Simulation summary

DFT (PBEsol) run on CaTaIr2Al (I-4m2), on the lattice of CaZrIr2Al finished: (ρλ)_c = 13.40 10⁻¹⁶ Ω m²
PBEsol on HSE06 bands + spin-orbit coupling run on Al3PAs2 (I-4m2, No. 119), under biaxial strain of +1% in the (001) plane finished: electron mobility averaged over all directions at 300 K = 596.5 cm²/(V s), average electron mobility in the strained plane at 300 K = 749.6 cm²/(V s), 300 K electron mobility, perpendicular to the plane of strain = 290.1 cm²/(V s), p-type carrier mobility at 300 K (orientational average) = 205.1 cm²/(V s), average μh in the strain plane at 300 K = 193.7 cm²/(V s), hole mobility μ⊥ at 300 K (perpendicular to the strain plane) = 227.9 cm²/(V s)
DFT (r2SCAN) run on NbVC (Cmmm, No. 65) finished: computed Eg = 0.00 eV
hybrid DFT (HSE06) run on Heusler Rh2CuSn (Fm-3m, No. 225) finished: computed Eg = 0.00 eV
hybrid DFT (HSE06) run on Ti2Ir2Rh3Pt (Fmmm, No. 69) finished: density of states N(E) averaged over approximately EF ± 0.4 eV = 0.427 states/eV per atom, shear modulus (VRH average) = 179.2 GPa, aggregate Young's modulus Y (VRH) = 446.0 GPa, highest zone-center phonon frequency of the computed cell = 269.6 cm-1, mixing energy relative to TiIrPt2 and TiIrRh2 in the P4/mmm structure = -30.69 meV/atom, ν_VRH = 0.244
r2SCAN+SOC run on YHfInAl (P4mm) finished: density of states N(E) averaged over approximately EF ± 0.2 eV = 0.822 states/eV per atom
PET-OMat-S (machine-learned potential) run on Y4FeRuNi2 (I4/mmm, No. 139), under biaxial strain of -0.75% in the (110) plane (remark: without LO-TO splitting) finished: highest phonon wavenumber at q = 0 (without LO–TO splitting) = 202 cm-1
DFT (PBEsol) run on CsKPdCl4 (Pmmm) finished: lowest Γ-point phonon frequency excluding acoustic modes (imaginary reported as negative) = 56.78 cm-1, average electronic part of the relative permittivity = 2.765, directionally averaged long-wavelength refractive index = 1.663